First-principles data

When rhombohedral Sn2PdK6(10-11) (R-3m) is calculated with r²SCAN, the surface energy per unit area is 0.22 J m⁻².

When chalcopyrite BeGeP2(102) is calculated with r²SCAN+rVV10, the surface energy per unit area is 1.33 J m⁻².

When the (310) surface of CdSc2Se4 (Fd-3m) is calculated with r²SCAN, the surface energy per unit area is 0.61 J m⁻².

When the (10-2) surface of C4S6 (P21/c) is calculated with r²SCAN+rVV10, the surface energy per unit area is 0.16 J m⁻².

We ran r²SCAN on half-Heusler PtScSb(110) (F-43m) and found that its surface energy per unit area is 1.35 J m⁻².

We ran r²SCAN on the (110) surface of AuInSe2 (I-42d) (remark: perhaps lowered by a distortion) and found that its surface energy per unit area is 0.14 J m⁻².

When the (111) surface of BeGeN2 (I-42d) is calculated with r²SCAN (remark: may be polar), the surface energy per unit area is 2.88 J m⁻².

When rhombohedral Cs6OCl4(01-11) (R-3c) is calculated with r²SCAN+rVV10, the surface energy per unit area is 0.29 J m⁻².

When orthorhombic Sn2Rh2Ti(101) (Pmmn) is calculated with r²SCAN, the surface energy per unit area is 1.30 J m⁻².

We ran r²SCAN+rVV10 on tetragonal Bi2TlAu2(201) (P4/nmm) (remark: perhaps lowered by a distortion) and found that its surface energy per unit area is 0.45 J m⁻².

When a (101) slab of monoclinic lanthanum stannate (La2Sn2O7) (P21/m) is calculated with r²SCAN+rVV10 (remark: perhaps lowered by a distortion), the surface energy per unit area is 0.82 J m⁻².

When hexagonal Ta5Si3N(11-21) (P63/mcm) is calculated with r²SCAN, the surface energy per unit area is 2.30 J m⁻².

We ran r²SCAN on orthorhombic TaGe(001) (Pnma) and found that its surface energy per unit area is 1.13 J m⁻².

We ran r²SCAN+rVV10 on a (011) slab of orthorhombic mercury(II) bromide iodide (HgIBr) (Cmc21) and found that its surface energy per unit area is 0.23 J m⁻².

We ran r²SCAN on the (100) surface of K2SO4 (Pnma) and found that its surface energy per unit area is 0.36 J m⁻².

We ran r²SCAN on tetragonal BeIr5Sc2B2(111) (P4/mbm) and found that its surface energy per unit area is 2.59 J m⁻².

We ran r²SCAN on the (110) surface of CoIn16Si15O48 (P312) and found that its surface energy per unit area is 0.97 J m⁻².

When rhombohedral Sn3TiNd4O14(21-31) (R-3m) is calculated with r²SCAN, the surface energy per unit area is 1.43 J m⁻².

We ran r²SCAN+rVV10 on orthorhombic ZnLa2O4(110) (Pnma) and found that its surface energy per unit area is 0.95 J m⁻².

We ran r²SCAN on triclinic GaFe4Mn(01-1) (P-1) and found that its surface energy per unit area is 1.91 J m⁻².

We ran r²SCAN on triclinic RuBe8Cd15O24(110) (P1) and found that its surface energy per unit area is 1.04 J m⁻².

When the (001) surface of CeIn2Bi (P4/mmm) is calculated with r²SCAN, the surface energy per unit area is 0.61 J m⁻².

When the (01-13) surface of Ti3Cu4Al2 (P-3m1) is calculated with r²SCAN, the surface energy per unit area is 1.91 J m⁻².

We ran r²SCAN on rhombohedral AgCs(0001) (R-3m) and found that its surface energy per unit area is 0.07 J m⁻².